optB88-vdW//rev-vdW-DF2 gives the surface reaction NH<sub>3</sub>* + Cl* → NH<sub>2</sub>* + HCl* on the Al-terminated Ni<sub>2</sub>Al<sub>3</sub>(10-11) surface (remark: not checked against measurements) a surface reaction energy ΔE, each adsorbate in its own cell of 1.28 eV.